DFT results

| crystal | system | theory | remark | result |
|---|---|---|---|---|
| bare Mo(110) surface | reaction Ru(EtCp)(dmpd) → C14H19Ru* + H* (by C-H scission; Ru(EtCp)(dmpd) = (2,4-dimethylpentadienyl)(ethylcyclopentadienyl)ruthenium), 1.12 nm² periodic slab, gas held at 10 Pa | transition-state theory on r2SCAN+rVV10 | this method missed its lab check on sticking probabilities; a lower path may exist | base-10 logarithm of the reverse rate coefficient in s⁻¹ at 250 °C 2.2; log10 of the reaction probability at 250 °C 0.0 |
| AlN(0001), with NH2 on three in four of the top Al atoms and NH3 on the rest, carrying the product of Ru(PhEt)(Et-chd) → Ru(PhEt)* + Et-chd | reaction Ru(PhEt)* + H2 → Ru(H2)* + PhEt (with the co-reactant's H-H bond parted), 1.00 nm² cell | r2SCAN+rVV10 | the polar slab has an unscreened field; the precursor's own reaction is doubtful | Bader charge on the reacting Ru atom in the transition state 0.42 e |
| amorphous SiO2 with a methylated surface, used as a model of SiOCH, having 2.8 Si-CH3 and 1.4 OH per square nanometer | reaction O-H* + Co(iPr-amd)2 → O-Co(iPr-amd)* + HiPr-amd (Co(iPr-amd)2 = bis(N,N'-diisopropylacetamidinato)cobalt), 1.45 nm² periodic slab, gas held at 10 Pa | transition-state theory on rev-vdW-DF2//r2SCAN+rVV10 | this method missed its lab check on sticking probabilities; one patch of a glass that a learned potential made; the slab may have a lower form | Arrhenius activation energy Ea with the adsorbed state as initial state, T = 250 °C 0.26 eV; log10(k/s⁻¹) from the adsorbed state at 250 °C 9.2; base-10 logarithm of the reverse rate coefficient in s⁻¹ at 250 °C 7.4; log10 of the reaction probability at 250 °C -1.9 |
| amorphous TiO2 (4.1 OH nm⁻²) after the ligand exchange O-H* + RuCpEt(CO)2 → O-Ru(C5H5)(CO)2* + C2H6 | reaction Ru(C5H5)(CO)2* + H2 → RuH(C5H5)(CO)2* + H* (with that H on an atom that held the fragment), 1.46 nm² surface unit cell | r2SCAN+rVV10 | a product has no bond to the surface, and might desorb; one patch of a glass that a learned potential made; other bonds change too | interatomic distance across the newly formed H–O bond in the relaxed product 0.97 Å; interatomic distance across the newly formed Ru–H bond in the relaxed product 1.60 Å |
| pristine C54-TiSi2(001) | reaction [C2H5O]* + Hf(NMe2)4 → NMe2* + [C2H5O]Hf(NMe2)3 (Hf(NMe2)4 = tetrakis(dimethylamido)hafnium) at a full inhibitor layer of ethanol (bound by EtOH → C2H5O* + H*; 5.1 per nm²), 1.57 nm² surface unit cell | rev-vdW-DF2//r2SCAN+rVV10 | not checked against measurements; a surface atom is drawn up, over an unknown barrier; from a constrained structure, not a true saddle; includes a rearrangement of the surface; the slab has a lower form; the top may be a constrained point on the way into the layer | energy of the transition state with respect to the separated reactants 0.57 eV |
| a-WO3 with 4.1 OH/nm² (W native oxide model) | reaction O-[C6H11]* + MoO2Cl2 → O-MoOCl2(O[C6H11])* at a full inhibitor layer of 3-hexyne (bound by hexyne + H* → C6H11*; 2.7 per nm²), 1.46 nm² periodic slab, gas held at 10 Pa | transition-state theory on rev-vdW-DF2//r2SCAN+rVV10 | not checked against measurements; a surface atom is drawn up, over an unknown barrier; from a constrained structure, not a true saddle; its electronic state is in doubt; one patch of a glass that a learned potential made; the product can fall back, so it assumes a further step that takes 1 s; with estimated vibrations | lg(r_net / s⁻¹) per site, competing pathways excluded, T = 250 °C -23.9; lg(r_net / s⁻¹) per site, competing pathways excluded, T = 400 °C -20.3; lg(r_net / s⁻¹) per site, competing pathways excluded, T = 550 °C -19.1 |
| bare Ru(0001) surface | reaction MoO2(acac)2 → C10H13MoO6* + H* (by C-H scission; MoO2(acac)2 = bis(acetylacetonato)dioxomolybdenum), 1.57 nm² surface unit cell | r2SCAN+rVV10 | a structure isn't fully relaxed | Bader charge on the reacting Ru atom in the transition state 0.05 e; Bader charge on the reacting C atom in the transition state -0.10 e; Bader charge on the reacting H atom in the transition state -0.02 e |
| non-crystalline Si3N4 with 4.3 surface NH2 and 4.3 surface NH per square nanometer | reaction [C8H17O3P]H* + Ru(EtCp)2 → [C8H17O3P]Ru(EtCp)* + EtCpH (Ru(EtCp)2 = bis(ethylcyclopentadienyl)ruthenium) at a full inhibitor layer of octylphosphonic acid (bound by OctPO3H2 + NH2* → PC8H18O3* + NH3; 4.3 per nm²), less one molecule per cell,, 1.16 nm² periodic slab, gas held at 10 Pa | transition-state theory on optB88-vdW//r2SCAN+rVV10 | not checked against measurements; from a constrained structure, not a true saddle; its edge-sharing tetrahedra may be unusually reactive; one patch of a glass that a learned potential made; the product can fall back, so it assumes a further step that takes 1 s; the reference layer relaxed to a lower form; the separated products may be too high; the slab has a lower form; with estimated vibrations | lg(r_net / s⁻¹) per site, competing pathways excluded, T = 150 °C -21.9; lg(r_net / s⁻¹) per site, competing pathways excluded, T = 250 °C -20.1; lg(r_net / s⁻¹) per site, competing pathways excluded, T = 350 °C -16.3 |